Calculations on the reaction Si2H6(g) → Si2H5* + H* (dissociative adsorption) at facing atoms of two dimer rows (bare Si and bare Si) on clean Si(001)-2×1 (2.36 nm² cell) with r2SCAN+rVV10 (remark: a state with two lone dangling bonds may have a lower, spin-polarized form) yield a new Si-Si bond length in the product of 2.34 angstrom and a H–Si distance for the bond formed in the reaction, in the product of 1.49 angstrom.